Compound, Space group, Method, Formation energy from the elements [eV per atom]
CoNi2Sn, F-43m, PBEsol, 0.0